Computed values

pristine W(110), surface W atom (bonded to 10 W, and to N of the adsorbate; 0.1 Å above the adsorbate-free surface's top heavy atom) beside intact adsorbed pyrrole, areal coverage of 0.88 per square nanometer
functional: r²SCAN on r²SCAN+rVV10 geometries
ground-state partial charge on W from Bader analysis: 0.32 e
Bader charge of W with the core hole (hole charge included): -0.26 e

the aqueous half-reaction [Cu(C3H2O4)2(H2O)]²⁻ + e⁻ ⇌ [Cu(C3H2O4)2(H2O)]³⁻, ligand, in any protonation state: malonate
functional: r²SCAN-D4/SMD//B3LYP-D4 with 12 explicit outer waters
remark: the method's mean absolute error on like measurements is 0.30 V
standard reduction potential E° versus the standard hydrogen electrode: -0.56 V

a Si dangling bond (backed by three O) with added Cl near the interface of nitrided SiO2 on Si(001), 5.9 Å into the amorphous SiO2 from interface 1
functional: HSE06
remark: one site in one model
total spin moment in charge state 0: 0.00 Bohr magnetons
shortest bond length of the Cl atom, to Si, charge state 0: 2.003 angstrom
partial charge of the chlorine atom from intrinsic atomic orbitals, charge state 0: -0.28 e

polar o-ZrO2 co-doped on the cation sublattice with Sc (12.5%) and Ta (12.5%), unstressed, disorder represented by a single Zr24Sc4Ta4O64 quasirandom cell
functional: r²SCAN+rVV10
unit-cell volume per cation site: 33.32 Å^3
mean polar shift of the anions from ideal fluorite positions: 0.285 angstrom

3C-silicon carbide (F-43m, cubic), Ni substituting for Si (Ni_Si), N↑ − N↓ equivalent to 1 μB at q = +1 and 2 μB at q = 0
functional: DD-r²SCAN
remark: such barriers missed their lab check, and real ones can be far lower
nonradiative hole capture barrier in the Marcus approximation, charge state 0 before capture: 0.10 eV

monoclinic gallium oxide (C2/m, monoclinic), isostructural with β-Ga2O3, a > c > b, 104° between a and c, [100] tensile strain under uniaxial stress conditions
functional: r2SCAN
tensile stress (true) at 11.2% extension: 11.7 GPa
tensile stress (true) at 12.5% extension: 10.5 GPa

a-Si3N4 (4.3 NH2/nm², 4.3 NH/nm²) vs. a-SiO2 (4.1 OH/nm²), initial uptake of trichloro(cyclopentadienyl)hafnium with no inhibitor, precursor pressure at the surface 10 Pa
functional: transition-state theory on HSE06-D3(BJ)//r²SCAN+rVV10 (no better than guessing on published processes)
remark: r2SCAN+rVV10 missed its lab check on sticking probabilities; first steps on ideal surfaces, not a film's selectivity; one patch of a glass that a learned potential made; the slab has a lower form; this approach missed its lab check on selectivity; uptake on SiO2 may be too low
log10 of the ratio of the uptake rate on Si3N4 to that on SiO2 at 150 °C: 0.4
log10 of the ratio of the uptake rate on Si3N4 to that on SiO2 at 250 °C: 1.2
log10 of the ratio of the uptake rate on Si3N4 to that on SiO2 at 350 °C: 1.4

symmetric Σ25 (710) [001] tilt boundary in bcc iron
functional: RPBE
remark: not checked against measurements
interfacial work of separation: 3.36 J/m^2